* LaIrO4 (P2_1/c): DFT-r2SCAN lattice constant a 7.625 Å, lattice constant b 5.578 Å, lattice constant c 7.589 Å, density 8.296 g/cm³, mean distance to the nearest neighbour 2.014 Å, β of the conventional cell 101.5 °
* Ru3Ir2 (P-6m2), Mn_Ir (site 2 of 2), 8.33% Mn: r2SCAN+SOC density of states within about 0.4 eV of the Fermi level 0.868 states/eV per atom
* Po6Bi5AsSe3 (Cm): SCAN+rVV10 (remark: doubtful: it includes the strain energy of another functional's geometry) energy of mixing from Po2As2Se and Po2Bi2Se in the R-3m structure 12.78 meV/atom
* Pb4GeTe5 (I4), (100) surface, 15.0 Å film: r2SCAN+rVV10 calculated smallest direct gap 1.199 eV
* Ni9Sn2Sb (P4/mmm), Fe_Ni (site 4 of 4), 1 in 36: r2SCAN+rVV10 density of states within about 0.4 eV of the Fermi level 0.624 states/eV per atom, spin polarisation near the Fermi level -3.91 %, net spin moment of the cell 2.177 μB, largest spin moment on one atom 2.786 μB
* monoclinic Nb6C5, Pb_Nb (site 2 of 2), 1 in 18: HSE12s density of states within about 0.4 eV of the Fermi level 0.295 states/eV per atom
* Ti6CSb2 (P-62m), neutral N_i, 27-atom cell: DFT-PBEsol density of states within about 0.4 eV of the Fermi level 0.773 states/eV per atom
* Sr3Ca4Zn (P4/mmm), neutral C interstitial, 32-atom cell: BEEF-vdW density of states within about 0.4 eV of the Fermi level 1.122 states/eV per atom